Q: What does r2SCAN+rVV10 give for triclinic CaSc7In8Te16 (P-1)?
A: The volume is 30.2 Å³/atom.

Q: What does r²SCAN give for V6MoTc2 (P-3m1)?
A: The net moment is 0.00 μB/atom.

Task: estimate the r²SCAN result for hexagonal Zr2AuC (P63/mmc).
Answer: shear modulus 54 GPa and Young's modulus 145 GPa

Task: estimate the r2SCAN+rVV10 result for tetragonal LiIn5Se4S4 (P-42m).
Answer: shear modulus 17 GPa and Young's modulus 44 GPa

Q: What does r2SCAN+rVV10 give for the (0001) surface of InSBr (R3m)?
A: The surface energy is 0.12 J/m2.

Task: estimate the r²SCAN result for Ag3AlO4 (P-43n).
Answer: shear modulus 27 GPa and Young's modulus 76 GPa

Q: What does r²SCAN give for a dilute Cu impurity in orthorhombic Ti3N2 (Immm)?
A: The heat of solution of Cu is 2.83 eV, the heat of solution of Cu at saturation is 2.86 eV, the change of volume by one atom of Cu is -0.3 Å³ and the excess of the heat at saturation over that from the element is 0.02 eV.

Q: What does derived from HSE06 and from a hydrogen-like model (on r2SCAN's band mass) give for B_Si in tetragonal BeCdSi2As4 (I-4)?
A: The distance of the dopant's acceptor level from the nearer band edge is 0.03 eV.

Task: estimate the r²SCAN result for orthorhombic Sr3LaAl8 (Pmm2).
Answer: density 3.44 g/cm³, energy above competing phases 31 meV/atom, cohesive energy 3.50 eV/atom and states at Fermi level 0.39 per eV per atom

Task: estimate the DD-RSH-CAM with spin-orbit coupling result for MgCdGe2N4 (Pc).
Answer: theoretical excess of the least direct gap over the band gap by DD-RSH-CAM 0.24 eV

Task: estimate the r2SCAN with independent particles and HSE06's gap, at long wavelengths result for hexagonal NaAg3Ge2O6 (P6322) (gap: HSE06, wavelength: 589, thickness: 500).
Answer: long-wave refractive index by independent particles 2.22 and long-wave birefringence by independent particles 0.034

Task: estimate the r²SCAN result for W2Ni3Si (R-3m).
Answer: largest atomic moment 0.40 μB, magnetisation 0.21 T, size of the spin polarisation at Fermi level 6 % and lead of parallel spins over the best other order 5 meV per magnetic atom

Q: What does r2SCAN+rVV10 give for monoclinic Cs2Au3Sb3 (C2)?
A: The density is 7.53 g/cm³, the energy above competing phases is 121 meV/atom and the cohesive energy is 2.96 eV/atom.

Q: What does r²SCAN give for He_i in trigonal Ti9C4O2 (P-3c1)?
A: The binding energy of one added He atom is -2.39 eV and the volume that one added He atom takes up is 3.0 Å³.

Q: What does r²SCAN give for hexagonal La16ThScZn18Si18 (P-6)?
A: The bulk modulus is 81 GPa.

Q: What does r²SCAN give for the (1 0 0) surface of orthorhombic Ru3Rh (Amm2)?
A: The surface energy is 2.66 J/m2.

Q: What does r²SCAN give for orthorhombic NaLaTi2O6 (Pmc21)?
A: The shear modulus is 83 GPa and the Young's modulus is 211 GPa.

Task: estimate the r2SCAN+rVV10 result for CuAlI4 (P-43n).
Answer: energy of formation -0.53 eV/atom

Q: What does r²SCAN give for hexagonal ScAlO3 (P63cm)?
A: The bulk modulus is 204 GPa.
In the lab, ScAlO3 (GdFeO3-type perovskite, Pnma) shows a bulk modulus of 218 GPa (isothermal, from high-pressure compression).

Q: What does r2SCAN, Reuss's bound at 300 K give for cubic BaSrAlTaO6 (F-43m)?
A: The Reuss bulk modulus at 300 K by r2SCAN is 175.3 GPa.

Q: What does r2SCAN0 give for monoclinic Lu5CdSc5SiO18 (Pc)?
A: The volume is 12.4 Å³/atom.

Q: What does GGA-PBEsol give for tetragonal Ta2RuAu (P4/nmm)?
A: The volume is 16.4 Å³/atom.

Task: estimate the r²SCAN result for trigonal Sc2C (P-3m1).
Answer: bulk modulus 82 GPa

Task: estimate the r2SCAN+rVV10 result for orthorhombic PdPS (Pbcn).
Answer: volume 18.1 Å³/atom